DFT results

| Crystal | Case | Theory | Remark | Initial-state In 1s core-level shift (CLS) from the mean In binding energy in the defect-free film [eV] | Initial-state In 1s core-level binding energy shift relative to the same atom in the defect-free structure [eV] |
|---|---|---|---|---|---|
| InGaZnO4 (amorphous, low density, 4.75 g/cm³) | In atom (bonded to 6 O; 2.76 Å from the defect) at interstitial H (charge -1; as a hydroxyl; nearest metals Zn at 2.3 Å, Ga at 2.3 Å, In at 2.6 Å, In at 2.8 Å and In at 2.8 Å) | r²SCAN | not checked against measurements; a learned potential made the glass; it may ionize in a larger cell; metals trap two of the electrons, and in HSE06 such forms are almost never as stable as charge +1; includes a lasting rearrangement of the glass; without the cell's charged background, about 0.2 eV higher per unit of positive charge; with the core hole its sign may differ | -0.10 | -0.06 |